DFT results

Crystal & Space group & Case & Theory & Remark & Result \\
\hline
tetragonal ordered TiPtCuIn₀.₅Al₀.₅ & P-4m2 & - & HSE06 & - & calculated band gap E_g 0.0 eV \\
tetragonal ordered Ba₀.₅Ca₀.₅InAlTe₄ & P422 & under biaxial strain of -1% in the (001) plane & PBEsol & doubtful & static relative permittivity 14 \\
tetragonal SrTiO3 & I4/mcm & +1.2% shear strain between [110] and [001] & PET-MAD-S 1.6 (machine-learned potential) & - & E_strain 0.351 meV/atom; shear stress component 1.145 GPa \\
tetragonal Mg₂ZnNi & P4/mmm & - & PBEsol & - & near-Fermi-level density of states (DOS, window half-width ≈ 0.2 eV) 0.392 states/eV per atom; G_VRH 35.40 GPa; E_Hill 92.07 GPa; single-crystal elastic constant C11 145.1 GPa; single-crystal elastic constant C12 13.90 GPa; single-crystal elastic constant C13 71.66 GPa \\